First-principles data

Calculations on a-Ta$_{72}$Al$_{18}$C$_{10}$ (prepared by melt quenching, static atoms) with LDA + Kubo-Greenwood on PBEsol geometries (remark: the same calculation in r2SCAN missed its lab check on glasses; a learned potential made the glass) yield a ρ$_0$ of 152 micro-ohm cm.
With LDA + Kubo-Greenwood on PBEsol geometries, we obtain for amorphous Ti36Si24C40 (melt-quenched, atoms at rest) (remark: the same calculation in r2SCAN missed its lab check on glasses; glasses richer in Si come out far too low; some light atoms bonded to each other; not fully relaxed; a learned potential made the glass) a ρ$_0$ of 230 micro-ohm cm.
Calculations on randomly distributed substitutional W on Ta sites in cubic tantalum metal (Im-3m, No. 229) (c = 12.0/100 per lattice site, no phonons, direction-averaged) with LDA + Kubo-Greenwood on PBEsol geometries yield a residual electrical resistivity of 5.2 micro-ohm cm and a ρ$_{res}$/c (c = defect concentration) of 0.43 μΩ cm per % of sites.
With LDA + Kubo-Greenwood on PBEsol geometries, we obtain for a-Ti$_{60}$Si$_{15}$O$_{25}$ (prepared by melt quenching, static atoms) (remark: the same calculation in r2SCAN missed its lab check on glasses; a learned potential made the glass) a ρ$_0$ of 230 micro-ohm cm.
With r2SCAN + Kubo-Greenwood on PBEsol geometries, we obtain for a-Ru$_{36}$Al$_{54}$C$_{10}$ (prepared by melt quenching, static atoms) (remark: this method missed its lab check on glasses; the true value may be far higher, owing to localization; some light atoms bonded to each other; not fully relaxed; a learned potential made the glass) a ρ$_0$ of 405 micro-ohm cm.
With LDA + Kubo-Greenwood on PBEsol geometries, we obtain for a-Ti$_{30}$Si$_{45}$O$_{25}$ (prepared by melt quenching, static atoms) (remark: the same calculation in r2SCAN missed its lab check on glasses; glasses richer in Si come out far too low; its elements have begun to separate, so it may depend on the cell's size; a learned potential made the glass) a ρ$_0$ of 248 micro-ohm cm.
With LDA + Kubo-Greenwood on PBEsol geometries, we obtain for randomly distributed substitutional Zn on Co sites in cubic cobalt disilicide (Fm-3m, No. 225) (5.8 defects per 100 lattice sites, i.e. 17% of the Co sublattice, static lattice, directionally averaged) (remark: over 15% unsure, as the sampled cells differ; the extrapolation to zero broadening is over 20% unsure) a residual electrical resistivity of 19.4 micro-ohm cm and a ρ$_{res}$/c (c = defect concentration) of 3.3 μΩ cm per % of sites.
With LDA + Kubo-Greenwood on PBEsol geometries, we obtain for amorphous Mo45Si30C25 (melt-quenched, atoms at rest) (remark: the same calculation in r2SCAN missed its lab check on glasses; some light atoms bonded to each other; a learned potential made the glass) a ρ$_0$ of 206 micro-ohm cm.
With LDA + Kubo-Greenwood on PBEsol geometries, we obtain for amorphous Ta54Ti36N10 (melt-quenched, atoms at rest) (remark: the same calculation in r2SCAN missed its lab check on glasses; a learned potential made the glass) a ρ$_0$ of 135 micro-ohm cm.
With LDA + Kubo-Greenwood on PBEsol geometries, we obtain for randomly distributed substitutional Pd on Cu sites in tetragonal copper dialuminide (I4/mcm, No. 140) (11.9 defects per 100 lattice sites, i.e. 36% of the Cu sublattice, static lattice, directionally averaged) a residual electrical resistivity of 9.0 micro-ohm cm and a ρ$_{res}$/c (c = defect concentration) of 0.76 μΩ cm per % of sites.
With PBEsol + Kubo-Greenwood, we obtain for randomly distributed substitutional Mo on Si sites in tetragonal molybdenum disilicide (I4/mmm, No. 139) (defect concentration 3.2 per 100 sites overall, 5% on the Si sublattice, FM starting configuration, frozen lattice, orientationally averaged, 1/ρ = 1/ρ_↑ + 1/ρ_↓) (remark: spin mixing could raise it; the true value may be far higher, owing to localization; the host has few or slow carriers, so it may be off severalfold; relaxed without spin) a residual electrical resistivity of 384 micro-ohm cm and a ρ$_{res}$/c (c = defect concentration) of 120 μΩ cm per % of sites.
Calculations on randomly distributed substitutional Cu on Rh sites in cubic metallic rhodium (Fm-3m, No. 225) (c = 2.9/100 per lattice site, no phonons, direction-averaged) with LDA + Kubo-Greenwood on PBEsol geometries yield a residual electrical resistivity of 7.4 micro-ohm cm and a ρ$_{res}$/c (c = defect concentration) of 2.6 μΩ cm per % of sites.
With PBEsol + Kubo-Greenwood, we obtain for randomly distributed substitutional Ru on Ni sites in orthorhombic nickel monosilicide (Pnma, No. 62) (12.0 defects per 100 lattice sites, i.e. 24% of the Ni sublattice, static lattice, directionally averaged) (remark: a cell changed shape, which a film might not allow) a residual electrical resistivity of 173 micro-ohm cm and a ρ$_{res}$/c (c = defect concentration) of 14 μΩ cm per % of sites.